Computed values

At the PET-OMat-S (machine-learned potential) level, a Sn dopant on a Ni site (SnNi) in Cu3Au-type Ni₃Mn (substitution level 1/24) shows a substitution energy of 0.03 eV.

At the SevenNet-0 (machine-learned potential) level, a neutral vacant F site (VF) (site 1 of 3) in ZnLaF₅ in C2/c (28-atom cell, μ_i = μ_i(pure element)) shows a formation enthalpy of 4.54 eV.

At the hybrid DFT (HSE06) level, Li substituting for Pt in 1T-PtSe2 in P-3m1 (1 in 9) (remark: doubtful: it includes the strain energy of another functional's geometry) shows a substitution energy of 1.25 eV.

According to optPBE-vdW, IrLa₆Te₂ in P6̄2m has a DOS within ~0.4 eV of E_F of 1.102 states/eV per atom.